Simulation summary

[r²SCAN] hexagonal Y-Pd-In compound YPdIn(11-20) slab [#189], top layer Y, then 3 Pd: work function = 3.71 eV
[DD-RSH-CAM] tetragonal copper magnesium titanium sulfide Cu2MgTiS4 [#121], nickel on the magnesium site (Ni_Mg): transition level above valence band (+1/0) = 0.63 eV, transition level below conduction band (+1/0) = 2.00 eV
[r2SCAN with HSE06 band edges] tetragonal NdOCl (neodymium oxychloride) [#129], sulfur on the chlorine site (S_Cl) (remark: further charges may be stable): emission width at 300 K (electron capture at charge 0) = 0.57 eV
[r2SCAN with HSE06 band edges] monoclinic lithium silver bismuth sulfide LiAgBi2S4 [#10], vacancy on the sulfur sublattice (V_S), 2m site at (0.24, 0, 0.75) (remark: further charges may be stable): transition level above valence band (+2/0) = 0.42 eV, transition level below conduction band (+2/0) = 0.77 eV